Relaxed structures from a DFT study of interstitial Al in SiC (P63mc)

They can include metastable forms and reference structures, such as a clean host or a free molecule. Learned potentials proposed many of the starting structures, and made any amorphous part.

A periodic cell (AlC48Si48, charge +1, net moment 2 μB), relaxed in HSE06 with forces of up to 0.21 eV/Å left:
97
Lattice="0 0 10.0772 9.2335 5.3309 0 0 10.6619 0" pbc="T T T"
Si 1.528 2.656 0
Si 3.077 5.339 -0.001
Si 1.527 8.027 0
Si 7.66 7.987 -0.001
Si 9.212 10.671 -0.001
Si 4.631 13.315 0
C 1.531 2.667 1.89
C 3.075 5.338 1.887
C 6.148 5.338 1.863
C 9.223 5.335 1.862
C 1.53 8.013 1.874
C 4.609 8.002 1.863
C 7.675 7.996 1.875
C 3.069 10.663 1.864
C 6.143 10.667 1.862
C 9.221 10.669 1.89
C 4.619 13.326 1.875
C 7.682 13.335 1.863
Si 1.531 4.449 2.482
Si 4.626 4.439 2.488
Si 7.685 4.449 2.498
Si 3.07 7.132 2.487
Si 6.139 7.109 2.506
Si 9.207 7.101 2.487
Si 1.527 9.788 2.504
Si 4.607 9.777 2.498
Si 7.665 9.771 2.487
Si 3.085 12.43 2.488
Si 6.154 12.437 2.505
Si 9.22 12.465 2.487
C 4.649 4.436 4.379
C 1.543 4.457 4.396
C 7.688 4.453 4.391
C 6.147 7.116 4.399
C 9.195 7.09 4.377
C 3.076 7.156 4.378
C 1.528 9.787 4.396
C 4.61 9.78 4.391
C 7.647 9.767 4.376
C 3.105 12.42 4.378
C 6.152 12.442 4.396
C 9.219 12.49 4.377
Si 1.529 2.507 4.937
Si 3.207 5.416 4.919
Si 9.076 10.752 4.938
Si 6.17 5.343 5.025
Si 1.534 8.021 5.019
Si 4.622 8.02 5.025
Si 7.687 8.003 5.027
Si 3.075 10.648 5.026
Si 6.131 10.675 5.026
Si 4.626 13.329 5.021
Si 7.671 13.35 5.025
Si 9.222 15.984 5.027
Al 1.524 4.446 6.283
C 1.534 2.658 6.913
C 3.07 5.336 6.902
C 6.135 5.325 6.908
C 9.214 5.349 6.91
C 4.591 7.997 6.908
C 7.639 7.976 6.913
C 1.528 8.05 6.904
C 3.074 10.675 6.907
C 6.15 10.652 6.91
C 9.213 10.678 6.913
C 4.651 13.307 6.905
C 7.695 13.335 6.907
Si 4.628 6.235 7.54
Si 7.669 6.205 7.549
Si 3.078 8.911 7.538
Si 6.12 8.886 7.549
Si 1.536 11.531 7.54
Si 4.618 11.536 7.545
Si 7.666 11.572 7.538
Si 6.171 14.219 7.539
Si 9.213 14.24 7.545
Si 3.187 3.458 7.65
Si 1.5 6.375 7.649
Si 9.099 8.818 7.636
C 1.529 0.895 9.432
C 6.149 3.555 9.433
C 4.602 6.22 9.431
C 7.682 6.221 9.438
C 3.066 8.89 9.432
C 6.142 8.887 9.438
C 4.609 11.553 9.435
C 7.687 11.552 9.431
C 9.225 14.222 9.434
C 3.079 3.551 9.482
C 1.53 6.234 9.48
C 9.212 8.881 9.478
Si 6.147 5.33 10.054
Si 9.22 5.334 10.055
Si 4.603 8.003 10.054
Si 3.071 10.665 10.054
Si 6.144 10.663 10.055
Si 7.687 13.333 10.054

A periodic cell (AlC48Si48, charge +3), relaxed in DD-RSH-CAM:
97
Lattice="0 0 10.0772 9.2335 5.3309 0 0 10.6619 0" pbc="T T T"
Al 1.538 0.888 1.247
C 1.539 2.664 1.877
C 4.653 2.687 1.874
C 3.084 5.319 1.873
C 6.163 5.343 1.873
C 9.232 5.33 1.877
C 1.538 7.955 1.875
C 4.602 7.998 1.873
C 7.658 8.016 1.875
C 9.227 10.648 1.873
C 3.077 10.662 1.877
C 6.149 10.673 1.873
C 7.708 13.328 1.874
Si 7.663 4.425 2.522
Si 1.539 4.475 2.521
Si 4.63 4.46 2.519
Si 3.084 7.086 2.518
Si 6.131 7.111 2.519
Si 4.644 9.757 2.521
Si 7.679 9.79 2.518
Si 6.177 12.442 2.519
Si 9.224 12.416 2.519
Si 3.211 1.854 2.625
Si 9.098 7.183 2.626
Si 1.536 9.619 2.626
C 1.539 4.438 4.401
C 4.619 4.444 4.404
C 7.697 4.443 4.402
C 0 7.103 4.404
C 3.076 7.105 4.403
C 6.152 7.111 4.404
C 4.613 9.776 4.401
C 7.691 9.774 4.403
C 6.158 12.441 4.404
C 3.089 1.783 4.452
C 9.222 7.113 4.452
C 1.538 9.761 4.452
Si 1.54 2.681 5.048
Si 3.083 5.332 5.028
Si 6.153 5.336 5.029
Si 9.219 5.322 5.049
Si 4.614 7.993 5.029
Si 3.092 10.654 5.048
Si 6.159 10.666 5.028
Si 9.229 10.661 5.029
Si 7.698 13.322 5.029
Si 4.646 2.682 5.051
Si 1.539 7.964 5.052
Si 7.667 8.012 5.052
C 1.54 2.669 6.934
C 4.627 2.671 6.923
C 0 5.333 6.91
C 3.079 5.333 6.91
C 6.153 5.33 6.911
C 1.54 7.984 6.924
C 4.62 7.995 6.91
C 7.685 8.003 6.924
C 3.082 10.66 6.933
C 6.159 10.662 6.91
C 7.693 13.325 6.911
C 9.23 15.989 6.934
Si 1.54 0.888 7.509
Si 3.096 3.568 7.525
Si 6.165 3.559 7.546
Si 1.541 6.209 7.546
Si 4.618 6.22 7.539
Si 7.675 6.227 7.524
Si 3.083 8.863 7.525
Si 6.148 8.891 7.546
Si 9.218 8.899 7.525
Si 4.639 11.558 7.525
Si 7.696 11.55 7.539
Si 9.231 14.193 7.526
C 1.54 0.889 9.44
C 3.11 3.582 9.424
C 6.16 3.556 9.443
C 1.541 6.218 9.444
C 4.62 6.22 9.437
C 7.658 6.232 9.422
C 3.088 8.848 9.424
C 6.155 8.887 9.444
C 9.207 8.912 9.423
C 4.657 11.563 9.424
C 7.697 11.552 9.437
C 9.226 14.178 9.424
Si 1.542 2.82 9.941
Si 9.098 5.253 9.943
Si 3.212 10.587 9.941
Si 4.63 2.673 10.06
Si 6.133 5.326 10.063
Si 3.087 5.356 10.063
Si 1.54 7.983 10.061
Si 4.633 7.979 10.063
Si 7.683 8.004 10.06
Si 6.182 10.657 10.063
Si 9.227 10.685 10.063
Si 7.678 13.309 10.064

A periodic cell (AlC48Si48, charge +2, net moment 1 μB), relaxed in DD-RSH-CAM:
97
Lattice="0 0 10.0772 9.2335 5.3309 0 0 10.6619 0" pbc="T T T"
Si 1.55 2.656 0.005
Si 4.626 2.683 0.028
Si 0.012 5.314 0.005
Si 3.083 5.318 0.005
Si 6.17 5.317 0.006
Si 1.523 7.968 0.027
Si 4.628 7.968 0.023
Si 7.731 7.967 0.027
Si 0.007 10.644 0.005
Si 3.076 10.657 0.025
Si 6.179 10.656 0.024
Si 7.702 13.317 0.005
C 1.543 2.651 1.89
C 0.009 5.316 1.889
C 3.083 5.313 1.89
C 6.162 5.311 1.89
C 1.535 7.975 1.9
C 4.623 7.977 1.911
C 7.71 7.975 1.902
C 0.003 10.647 1.889
C 3.08 10.648 1.913
C 6.165 10.648 1.913
C 4.623 13.323 1.902
C 7.702 13.312 1.89
Si 0.012 1.756 2.529
Si 3.079 1.782 2.51
Si 1.543 4.426 2.522
Si 4.62 4.435 2.53
Si 3.067 7.079 2.507
Si 6.176 7.077 2.509
Si 1.523 9.75 2.508
Si 7.719 9.749 2.509
Si 4.62 9.756 2.499
Si 6.163 12.443 2.51
Si 9.23 12.418 2.527
Si 7.699 15.087 2.522
C 0.006 1.758 4.424
C 3.071 1.803 4.404
C 1.541 4.428 4.418
C 4.62 4.428 4.425
C 0.003 7.091 4.421
C 3.052 7.065 4.401
C 6.191 7.06 4.404
C 1.505 9.746 4.402
C 7.736 9.743 4.405
C 4.617 9.754 4.422
C 6.167 12.46 4.406
C 7.699 15.085 4.417
Si 4.623 7.821 4.936
Si 2.944 10.729 4.937
Si 6.295 10.722 4.938
Si 1.526 2.669 5.048
Si 0.026 5.321 5.047
Si 3.076 5.293 5.048
Si 6.169 5.29 5.048
Si 1.533 7.975 5.043
Si 7.709 7.972 5.045
Si 4.62 13.323 5.046
Si 7.716 13.326 5.048
Si 9.216 15.981 5.047
Al 4.62 9.758 6.306
C 1.553 2.651 6.933
C 4.617 2.696 6.933
C 3.075 5.327 6.932
C 6.167 5.322 6.933
C 1.508 7.959 6.931
C 4.621 7.973 6.934
C 7.737 7.952 6.933
C 0.012 10.632 6.931
C 3.076 10.648 6.936
C 6.159 10.645 6.937
C 9.228 10.634 6.932
C 7.685 13.308 6.933
Si 1.519 0.889 7.571
Si 0.026 3.536 7.572
Si 3.073 3.561 7.572
Si 1.532 6.187 7.57
Si 4.624 6.173 7.57
Si 7.716 6.182 7.57
Si 7.724 11.548 7.572
Si 6.17 14.219 7.572
Si 9.219 14.197 7.57
Si 2.956 8.794 7.674
Si 6.295 8.792 7.673
Si 4.623 11.69 7.675
C 0.013 3.539 9.46
C 3.089 3.545 9.46
C 1.547 6.206 9.459
C 4.629 6.21 9.456
C 7.709 6.204 9.459
C 0.009 8.869 9.459
C 3.08 8.867 9.505
C 6.18 8.866 9.505
C 1.554 11.536 9.457
C 7.703 11.536 9.457
C 4.629 11.552 9.507
C 6.167 14.206 9.461

A periodic cell (AlC48Si48, charge +1), relaxed in DD-RSH-CAM with forces of up to 0.14 eV/Å left:
97
Lattice="0 0 10.0772 9.2335 5.3309 0 0 10.6619 0" pbc="T T T"
Si 1.536 2.656 0.001
Si 3.084 5.34 0.001
Si 1.531 8.03 0.01
Si 7.661 7.985 0.008
Si 9.202 10.68 0.008
C 0.001 0 1.863
C 1.542 2.653 1.874
C 0 5.332 1.897
C 3.087 5.332 1.875
C 6.158 5.335 1.859
C 1.536 8.006 1.88
C 4.615 7.995 1.862
C 7.682 7.993 1.878
C 3.074 10.653 1.859
C 6.154 10.661 1.869
C 4.62 13.324 1.863
C 7.691 13.33 1.868
Si 1.548 4.433 2.492
Si 4.638 4.433 2.48
Si 7.695 4.443 2.5
Si 3.077 7.12 2.483
Si 6.147 7.104 2.504
Si 9.22 7.099 2.483
Si 1.536 9.777 2.506
Si 4.616 9.771 2.499
Si 7.687 9.77 2.503
Si 3.096 12.419 2.479
Si 6.156 12.436 2.502
Si 9.229 12.447 2.503
C 1.739 4.319 4.327
C 4.711 4.426 4.373
C 7.702 4.46 4.392
C 3.088 7.118 4.378
C 6.163 7.109 4.399
C 9.23 7.091 4.376
C 0.005 7.186 4.374
C 7.635 9.73 4.378
C 1.542 9.764 4.402
C 4.614 9.756 4.39
C 3.141 12.36 4.372
C 6.146 12.447 4.386
Si 1.599 2.512 4.873
Si 3.235 5.355 4.873
Si 6.198 5.342 5.016
Si 1.541 7.993 5.018
Si 4.632 8.004 5.013
Si 7.698 7.993 5.017
Si 0.002 10.645 5.014
Si 3.095 10.616 5.016
Si 6.139 10.679 5.048
Si 4.632 13.317 5.006
Si 7.672 13.338 5.046
Si 8.633 11.012 5.22
Al 1.41 4.518 6.121
C 1.517 2.702 6.874
C 3.034 5.332 6.873
C 6.125 5.338 6.905
C 9.215 5.357 6.901
C 1.518 8.03 6.918
C 4.584 8.001 6.902
C 7.657 7.993 6.915
C 6.098 10.64 6.935
C 3.06 10.68 6.904
C 4.625 13.322 6.905
C 7.68 13.388 6.933
C 9.228 10.657 7.042
Si 1.519 0.885 7.525
Si 4.61 6.24 7.526
Si 7.668 6.213 7.546
Si 3.068 8.911 7.547
Si 7.628 11.588 7.478
Si 3.144 3.518 7.6
Si 6.154 3.576 7.558
Si 6.113 8.889 7.556
Si 4.602 11.539 7.555
Si 9.207 14.255 7.556
Si 1.539 6.349 7.669
Si 9.118 8.821 7.672
C 1.53 0.903 9.416
C 6.14 3.562 9.443
C 4.602 6.222 9.417
C 7.684 6.221 9.435
C 3.068 8.894 9.435
C 6.145 8.886 9.442
C 4.604 11.56 9.44
C 7.679 11.562 9.422
C 9.229 14.225 9.442
C 3.07 3.561 9.451
C 1.537 6.238 9.498
C 9.217 8.878 9.5
Si 6.147 5.333 10.055
Si 9.224 5.335 10.057
Si 4.605 8.003 10.055
Si 3.071 10.669 10.054
Si 6.15 10.67 10.058
Si 4.62 13.325 10.069
Si 7.684 13.329 10.058

A periodic cell (AlC48Si48, charge +1, net moment 2 μB), relaxed in DD-RSH-CAM with forces of up to 0.24 eV/Å left:
97
Lattice="0 0 10.0772 9.2335 5.3309 0 0 10.6619 0" pbc="T T T"
Si 1.528 2.656 0
Si 1.527 8.027 -0.001
Si 7.659 7.986 -0.001
Si 9.212 10.671 -0.001
Si 4.631 13.315 0
C 1.531 2.667 1.891
C 3.074 5.338 1.887
C 6.148 5.338 1.863
C 9.223 5.335 1.862
C 1.53 8.013 1.874
C 4.608 8.001 1.863
C 7.675 7.996 1.875
C 3.069 10.663 1.863
C 6.143 10.667 1.862
C 9.221 10.669 1.89
C 4.619 13.326 1.874
C 7.682 13.335 1.863
Si 1.531 4.449 2.482
Si 4.626 4.439 2.488
Si 7.685 4.449 2.498
Si 3.07 7.132 2.487
Si 6.139 7.109 2.506
Si 9.207 7.101 2.488
Si 1.527 9.788 2.504
Si 4.607 9.777 2.498
Si 7.665 9.771 2.488
Si 3.085 12.43 2.488
Si 6.154 12.437 2.505
Si 9.22 12.465 2.487
C 4.649 4.436 4.379
C 1.543 4.457 4.397
C 7.688 4.453 4.391
C 6.147 7.116 4.399
C 9.195 7.09 4.377
C 3.077 7.156 4.378
C 1.528 9.787 4.396
C 4.611 9.78 4.391
C 7.647 9.767 4.377
C 3.106 12.419 4.378
C 6.152 12.442 4.397
C 9.219 12.491 4.377
Si 1.53 2.507 4.936
Si 3.207 5.416 4.92
Si 9.077 10.752 4.937
Si 6.17 5.343 5.025
Si 1.535 8.021 5.019
Si 4.623 8.02 5.024
Si 7.687 8.004 5.026
Si 3.076 10.648 5.025
Si 6.131 10.675 5.026
Si 4.626 13.33 5.021
Si 7.671 13.351 5.025
Si 9.222 15.984 5.026
Al 1.525 4.447 6.283
C 1.532 2.66 6.913
C 3.07 5.336 6.903
C 6.135 5.324 6.908
C 9.214 5.349 6.91
C 4.59 7.997 6.908
C 7.638 7.976 6.913
C 1.528 8.051 6.904
C 3.074 10.676 6.907
C 6.15 10.652 6.91
C 9.214 10.676 6.913
C 4.651 13.306 6.905
C 7.696 13.334 6.907
Si 4.629 6.235 7.539
Si 7.668 6.205 7.549
Si 3.078 8.911 7.538
Si 6.12 8.885 7.549
Si 1.536 11.532 7.539
Si 4.618 11.535 7.546
Si 7.667 11.572 7.538
Si 6.171 14.219 7.539
Si 9.213 14.24 7.545
Si 3.187 3.458 7.65
Si 1.501 6.375 7.648
Si 9.098 8.817 7.637
C 1.529 0.895 9.432
C 6.148 3.555 9.432
C 4.602 6.22 9.43
C 7.682 6.221 9.438
C 3.066 8.89 9.431
C 6.141 8.887 9.438
C 4.61 11.553 9.435
C 7.687 11.552 9.431
C 9.225 14.222 9.435
C 3.079 3.551 9.483
C 1.53 6.234 9.481
C 9.212 8.881 9.479
Si 3.076 5.339 10.076
Si 6.147 5.33 10.054
Si 9.22 5.334 10.055
Si 4.602 8.003 10.054
Si 3.071 10.665 10.054
Si 6.144 10.662 10.055
Si 7.687 13.332 10.054

A periodic cell (AlC48Si48, charge +3), relaxed in HSE06:
97
Lattice="0 0 10.0772 9.2335 5.3309 0 0 10.6619 0" pbc="T T T"
Si 4.617 2.698 0.014
Si 1.51 7.98 0.013
Si 4.616 7.981 0.01
Si 7.722 7.981 0.013
Si 3.064 10.67 0.01
Si 6.17 10.671 0.011
C 1.536 2.667 1.872
C 4.616 2.678 1.885
C 0.002 5.332 1.872
C 3.077 5.329 1.872
C 6.155 5.329 1.872
C 9.23 5.331 1.872
C 1.528 7.991 1.885
C 4.616 7.993 1.895
C 7.704 7.99 1.885
C 3.074 10.664 1.895
C 6.159 10.665 1.896
C 7.696 13.33 1.872
Si 0.008 1.771 2.507
Si 3.073 1.799 2.486
Si 1.538 4.442 2.5
Si 7.693 4.443 2.5
Si 4.615 4.453 2.508
Si 3.059 7.094 2.487
Si 6.171 7.094 2.486
Si 1.516 9.765 2.487
Si 4.616 9.774 2.471
Si 7.714 9.765 2.485
Si 9.224 12.434 2.507
Si 6.158 12.462 2.487
C 0.002 1.775 4.405
C 3.068 1.814 4.385
C 1.536 4.442 4.398
C 4.615 4.446 4.405
C 7.692 4.441 4.398
C 3.046 7.08 4.386
C 6.182 7.082 4.385
C 1.499 9.761 4.385
C 4.616 9.773 4.402
C 7.731 9.76 4.384
C 9.228 12.436 4.404
C 6.162 12.477 4.386
Si 4.614 7.841 4.902
Si 2.943 10.738 4.902
Si 6.292 10.741 4.904
Si 1.523 2.684 5.024
Si 4.616 2.68 5.022
Si 0.023 5.336 5.024
Si 3.068 5.306 5.024
Si 6.163 5.308 5.024
Si 9.207 5.336 5.024
Si 1.525 7.989 5.021
Si 7.707 7.988 5.021
Si 7.711 13.346 5.025
Al 4.617 9.774 6.285
C 1.554 2.664 6.912
C 4.617 2.707 6.914
C 3.071 5.343 6.912
C 6.161 5.345 6.912
C 1.503 7.976 6.913
C 4.616 7.998 6.916
C 7.731 7.976 6.914
C 0.007 10.651 6.912
C 3.079 10.661 6.915
C 6.157 10.663 6.916
C 9.225 10.65 6.912
C 7.681 13.326 6.913
Si 1.511 0.905 7.56
Si 0.025 3.55 7.557
Si 3.071 3.576 7.557
Si 6.165 3.577 7.558
Si 1.525 6.202 7.557
Si 4.617 6.187 7.56
Si 7.71 6.202 7.557
Si 7.726 11.568 7.561
Si 9.212 14.213 7.557
Si 2.943 8.807 7.664
Si 6.291 8.809 7.665
Si 4.62 11.705 7.665
C 0.004 3.551 9.442
C 3.079 3.557 9.441
C 6.155 3.558 9.442
C 1.536 6.218 9.442
C 4.617 6.224 9.439
C 7.698 6.219 9.442
C 1.543 11.548 9.439
C 7.692 11.549 9.44
C 9.231 14.214 9.442
C 3.067 8.879 9.49
C 6.167 8.88 9.49
C 4.618 11.563 9.49
Si 1.542 2.669 10.067
Si 0.003 5.326 10.067
Si 3.072 5.33 10.067
Si 6.16 5.332 10.067
Si 7.691 13.332 10.068
Si 9.23 15.989 10.067
